DFT results

Al on Si's site next to interstitial Cr in diamond cubic Si [Fd-3m] (charge 0, spin 5/2, about C3v symmetry, nucleus: Si with 3 Si at 2.34 to 2.39 Å, 1 Al at 2.48 Å and 1 Cr at 2.73 Å, 2.73 Å from the atom with the most spin, mean of 3 alike) was studied in r2SCAN on HSE06 geometries, where its Voronoi spin population of the atom equals 0.064 electrons.